Simulation summary

DFT-LDA gives a selenium atom occupying a bromine lattice site in VPBr (P63mc) (1 in 8) (remark: doubtful: it includes the strain energy of another functional's geometry) a ΔE_sub of 0.41 eV.

DFT (PBE) gives a neutral silicon vacancy (site 3 of 3) in open-framework silicon (Si24) (Cmcm) (36-atom cell, from the pure elements) a formation enthalpy of 3.38 eV.

DFT (PBE) predicts that iron(III) antimonate (FeSbO4) (I41md) has a largest single-site spin moment (m_max) of 2.670 Bohr magnetons, a mean density of states in a window of roughly ±0.4 eV centred on EF of 0.265 states/eV per atom and a spin polarisation of the electronic states near the Fermi level of -58.34 %.

r2SCAN meta-GGA gives a (100)-oriented surface of lutetium nickel borocarbide (LuNi2B2C) (I4/mmm) (6.9 Å film) a surface energy of 2.52 J/m².

rev-vdW-DF2 predicts that a (001)-oriented surface of chromium monoboride (CrB) (Cmcm) (4.3 Å film) has a net spin moment of 0.30 μB per atom.

r2SCAN meta-GGA predicts that neutral interstitial aluminum in Al2NP (R3m) (28-atom cell) has a computed largest energy gap near the Fermi level of 0.366 eV and a computed energy of the lowest unoccupied state relative to the highest occupied state of 0.000 eV.

DFT (PBE) gives a carbon atom occupying a nitrogen lattice site in gallium(III) nitride (GaN) (1 in 18) an a-axis lattice constant of 3.221 angstrom, a cell length c of 5.270 angstrom, a mean dopant–neighbour distance over the 4 closest atoms of 1.972 angstrom and a ΔV/V (per-atom volumes) of 0.852 %.

DFT (PBEsol) predicts that CuAgTi4 (110) (P4/mmm) (6.2 Å film) has a surface energy of 2.15 J/m².

PBE+D4 predicts that a sheet of cadmium(II) chloride (CdCl2) (under +0.8% of biaxial strain in its plane) has an electron affinity (EA) of 3.95 eV.

DFT (PBE) predicts that Ti2SiO6 (C2) has a highest zone-center phonon frequency of the computed cell of 1029 cm-1 and an excess enthalpy over a mechanical mixture of P3221 SiO2 and P3221 TiO2 of 2.820 meV per atom.

DFT-LDA gives D03 triiron silicide (110) (4.0 Å film) an E_vac − EF of 4.63 eV.

HSE06 hybrid DFT gives the (11-20) surface of Sn2GeSeTe2 (P3m1) (8.7 Å film) an IP of 5.02 eV.